According to OFR2, hexagonal Ca2PdCuP2 (space group P-6m2, hexagonal) has a mean atomic volume of 19 A^3/atom.
According to DFT-r2SCAN, monoclinic CaMg5GaSn (space group C2/c, monoclinic) has a mean atomic volume of 24 A^3/atom.
According to MACE-MPA-0 (machine-learned potential), TiNb3Co8Al4 (space group Pm-3m) has a mean atomic volume of 13 A^3/atom.
At the DFT-PBEsol level, monoclinic SrLaO4 (space group C2/m, monoclinic) (C2/m atomic arrangement with 64% mixed pairs) shows a mean atomic volume of 16 A^3/atom.